DFT results

[r2SCAN meta-GGA] CoSi2 (space group Fm-3m), Be migration by the vacancy mechanism, on Si's site, paired with a vacancy of Si: q_Bader(Be) at the transition state = 1.54 e, transition-state beryllium magnetic moment = 0 μ_B, relaxation volume ΔV_rel at the transition state = -6.5 Å³, nearest beryllium-cobalt distance at the transition state = 2.24 angstrom, nearest beryllium-silicon distance at the transition state = 2.48 angstrom